Simulation summary

Compound; Method; Remark; Reaction enthalpy at 298 K [eV]
reaction Co(CO)3(NO)(g) + 2 SiH3N(CH3)2(g) → CoSi2(s) + 2 CH3NCH2(g) + 3 CO(g) + 4 H2(g) + NO(g); ωB97M-V with measured sublimation enthalpies and rev-vdW-DF2's formation energy of the solid; this method missed its lab check; 1.64
Mo(s) formation from Mo(C6H6)2(g) and 6 HCHO(g) with 6 C2H2(g), 6 CO(g) and 6 H2(g) as by-products; ωB97M-V with measured sublimation enthalpies; this method missed its lab check; 11.02
reaction Ru(C2H5)Cp(CO)2(g) + 19/3 O3(g) → Ru(s) + 7 CO2(g) + 2 CO(g) + 5 H2O(g); CCSD(T) with measured sublimation enthalpies; -; -50.80
WO2Cl2(g) + 10 SiH3Cl(g) → WSi2(s) + 6 SiCl2(g) + 2 SiO(g) + 15 H2(g); ωB97M(2) with measured sublimation enthalpies and rev-vdW-DF2's formation energy of the solid; the same calculation in ωB97M-V missed its lab check; 9.15